Co3N (P6322), +1.5% uniaxial strain along [0001]
functional: GGA-PBEsol
computed band-gap energy: 0.00 eV

orthorhombic ScGa2N3 (Imm2), on the lattice of ScIn2N3
functional: HSE
computed band-gap energy: 2.39 eV

trigonal Hf3SSe2Te3 (P3m1), -4.5% biaxial strain in the (0001) plane, other dimensions held
functional: MN12-SX
computed band-gap energy: 0.00 eV

LaAuSe2 (C2/m), -2% biaxial strain in the (001) plane
functional: r²SCAN
computed band-gap energy: 1.23 eV

Ca3CdRu2Zn6 (R3m)
functional: vdW-DF-cx
computed band-gap energy: 0.00 eV

monoclinic CaClI (C2/m)
functional: HSE06+D3
computed band-gap energy: 5.38 eV

orthorhombic CsBrF2 (Pnnm)
functional: HSE
computed band-gap energy: 5.19 eV

rhombohedral LaInSe2 (R-3m), on the lattice of YInSe2
functional: GGA-PBEsol
computed band-gap energy: 0.21 eV

trigonal WVSi2C4 (P3m1)
functional: HISS
computed band-gap energy: 0.00 eV

monoclinic CsRbGe2F6 (Pm)
functional: GW (G0W0@r2SCAN)
computed band-gap energy: 6.42 eV

ZnGa2GeO6 (P-3m1)
functional: LDA
computed band-gap energy: 0.00 eV

orthorhombic perovskite MgTiO3 (Pnma)
functional: HSE
computed band-gap energy: 3.99 eV
expt.: MgTiO3 (R-3): band gap 3.7 eV (298 K)

rhombohedral PdNiO2 (R-3m), -1% biaxial strain in the (0001) plane
functional: HSE
computed band-gap energy: 0.00 eV

orthorhombic Hg4PbSe4Te (Imm2)
functional: HSEsol
computed band-gap energy: 0.40 eV

triclinic Mg3Hf4Zr2 (P-1), at 2 GPa
functional: HSE
computed band-gap energy: 0.00 eV

Bi3AsSe6 (R3m), +1% biaxial strain in the (0001) plane
functional: optB86b-vdW
remark: doubtful: the gap is so narrow that the bands may be crossed or inverted
computed band-gap energy: 0.14 eV

CsK2RhCl6 (R-3), at 6 GPa
functional: WC
computed band-gap energy: 1.83 eV

cubic MgHfIrTl (F-43m), on the lattice of MgHfIrAl
functional: DD-r2SCANH
computed band-gap energy: 1.29 eV

trigonal BaLuO6Br (P312), at 6 GPa
functional: r²SCAN
computed band-gap energy: 1.74 eV

trigonal KMgTeI (P3m1)
functional: HSE
computed band-gap energy: 3.38 eV

tetragonal Sr4La2AlInO2 (I4/mmm)
functional: LDA (VWN)
computed band-gap energy: 0.00 eV

trigonal GaWCN (P3m1), on the lattice of AlWCN
functional: MS2
computed band-gap energy: 0.00 eV

cubic NaMoAl2F6 (Fm-3m), on the lattice of NaMoTl2F6
functional: evGW0@r2SCAN
computed band-gap energy: 3.04 eV

NiCuIn4 (P4/mmm)
functional: LAK
computed band-gap energy: 0.00 eV